Simulation summary

## Zr-Ag compound ZrAg (space group P4/mmm)
optB88-vdW results
remark: doubtful: it includes the strain energy of another functional's geometry
formation energy: 0.0 eV/atom